- cadmium tin telluride CdSn2Te3 (I4/mmm), neutral V_Cd, 30 atoms/cell: DFT-r2SCAN density of states within about 0.4 eV of the Fermi level 0.271 states/eV per atom
- Zr4CO (Pnc2), neutral V_Zr (next to 1 C and 2 O), 24 atoms/cell: DFT-r2SCAN density of states within about 0.4 eV of the Fermi level 0.670 states/eV per atom
- hafnium chromium aluminum germanide Hf3CrAl3Ge2 (P31m), neutral V_Al, 27 atoms/cell: DFT-HSE06 density of states within about 0.4 eV of the Fermi level 0.380 states/eV per atom, spin polarisation near the Fermi level -22.56 %, net spin moment of the cell 5.642 μB, largest spin moment on one atom 2.900 μB
- Hf6GaBi2 intermetallic (P-62m), neutral Hf_Bi, 27 atoms/cell: rev-vdW-DF2 density of states within about 0.4 eV of the Fermi level 0.631 states/eV per atom
- bcc Au: OFR2 density of states within about 0.4 eV of the Fermi level 0.275 states/eV per atom
- sodium palladium germanide NaPd3Ge2 (Imma), Au_Pd (site 2 of 2), site fraction 1/18: DFT-PBEsol density of states within about 0.4 eV of the Fermi level 0.255 states/eV per atom
- strontium gold silicide SrAuSi (P-6m2), Li_Au, site fraction 1/8: r²SCAN+SOC density of states within about 0.4 eV of the Fermi level 0.491 states/eV per atom
- Ta5W3 intermetallic (P4/mmm): DFT-r2SCAN density of states within about 0.4 eV of the Fermi level 0.878 states/eV per atom
- SmRu3B2 (P6/mmm): N12 density of states within about 0.4 eV of the Fermi level 1.455 states/eV per atom, spin polarisation near the Fermi level 53.83 %, largest spin moment on one atom 5.365 μB
- cubic Laves phase SmRh2: LDA+U (remark: doubtful: the cells may be in different spin or electronic states, so their differences needn't come from the stated change) density of states within about 0.4 eV of the Fermi level 1.901 states/eV per atom, spin polarisation near the Fermi level 64.12 %, largest spin moment on one atom 5.569 μB
- Cu2Ru10Ir15Co9 intermetallic (P3), far configuration: DFT-PBEsol density of states within about 0.4 eV of the Fermi level 1.099 states/eV per atom, spin polarisation near the Fermi level -3.38 %, net spin moment of the cell 11.79 μB, largest spin moment on one atom 1.415 μB, interaction energy of the pair (negative for attraction) 0.024 eV
- calcium zirconium manganese silicide CaZrMn4Si4 (P4/mmm): DFT-PBEsol density of states within about 0.4 eV of the Fermi level 0.601 states/eV per atom, largest spin moment on one atom 1.883 μB
- Yb2CdS4 (I41/amd): rev-vdW-DF2 density of states within about 0.4 eV of the Fermi level 0.004 states/eV per atom
- ZrV2SnSe8 (P2/m): DFT (LDA) density of states within about 0.4 eV of the Fermi level 0.658 states/eV per atom, spin polarisation near the Fermi level 56.48 %, largest spin moment on one atom 1.377 μB
- zirconium iron boride ZrFe3B2 (P6/mmm), S_B, site fraction 1/12: DFT-HSE06 density of states within about 0.4 eV of the Fermi level 0.438 states/eV per atom, spin polarisation near the Fermi level 11.59 %, net spin moment of the cell 40.59 μB, largest spin moment on one atom 2.658 μB
- barium gold tin arsenide Ba2Au3Sn4As (P-4m2), neutral V_Ba, 30 atoms/cell: TASK density of states within about 0.4 eV of the Fermi level 0.390 states/eV per atom
- zirconium tantalum tungsten carbide Zr2Ta3WC6 (P-3m1), neutral O_i, 36 atoms/cell: DFT-PBEsol density of states within about 0.4 eV of the Fermi level 0.307 states/eV per atom
- ordered NbW0.5Mo1.5 (Cmmm), neutral V_W, 36 atoms/cell: DFT-r2SCAN density of states within about 0.4 eV of the Fermi level 0.632 states/eV per atom
- palladium nickel platinum germanide PdNi5PtGe4 (P3m1), In_Ge (8-fold site), site fraction 1/12: DFT-PBEsol density of states within about 0.4 eV of the Fermi level 0.537 states/eV per atom
- TiPd2 intermetallic (I4/mmm), In_Pd, site fraction 1/18: DFT-r2SCAN density of states within about 0.4 eV of the Fermi level 0.529 states/eV per atom
- Y8CoAgAu (Cm): TPSS density of states within about 0.4 eV of the Fermi level 0.967 states/eV per atom
- La3Fe2Sb3O14 (R-3m): BEEF-vdW density of states within about 0.4 eV of the Fermi level 0.204 states/eV per atom, spin polarisation near the Fermi level -97.39 %, largest spin moment on one atom 3.686 μB
- RuO2 (Pa-3), Se substituting for Ru, 25% Se: mBEEF density of states within about 0.4 eV of the Fermi level 0.551 states/eV per atom
- magnesium ruthenium germanide MgRu2Ge2 (P4/mbm): DFT-r2SCAN density of states within about 0.4 eV of the Fermi level 0.355 states/eV per atom
- Mo3VS6Se2 (Pm), neutral v_Se (next to 1 Mo and 2 V), 24 atoms/cell: GFN1-xTB (tight binding) (remark: doubtful: it relaxed to a cell whose proportions differ from the given one's by over 8%) density of states within about 0.4 eV of the Fermi level 0.666 states/eV per atom
- hafnium tungsten ruthenium oxide HfW2RuO8 (Cmm2): AM05 density of states within about 0.4 eV of the Fermi level 0.334 states/eV per atom
- TaWN2 (P3m1), Se substituting for N (next to 4 W), 25% Se: HISS density of states within about 0.4 eV of the Fermi level 0.272 states/eV per atom
- titanium silicide Ti3Si (Cmcm): r²SCAN+rVV10 (remark: doubtful: the cell's symmetry or starting geometry may have kept it from a lower structure) density of states within about 0.4 eV of the Fermi level 0.906 states/eV per atom
- hafnium niobium vanadium carbide Hf2Nb2VC5 (R-3m), neutral v_C (next to 6 Hf), 40 atoms/cell: DFT-HSE06 density of states within about 0.4 eV of the Fermi level 0.280 states/eV per atom
- CoRhCu2Al4 intermetallic (Cmm2): DFT-HSE06 density of states within about 0.4 eV of the Fermi level 0.084 states/eV per atom
- barium calcium copper oxide BaCaCuO3 (P-1), Pb_Ba, site fraction 1/6: DFT-PBEsol density of states within about 0.4 eV of the Fermi level 0.128 states/eV per atom
- PtCu5 intermetallic (Cm): DFT (LDA) density of states within about 0.4 eV of the Fermi level 0.369 states/eV per atom